First-principles data

Pt2GeSi in Pmc21 by DFT (r2SCAN) -> V/N 15.8 Å3/atom
KCaBi in P4/nmm by DFT (LDA) -> V/N 37.4 Å3/atom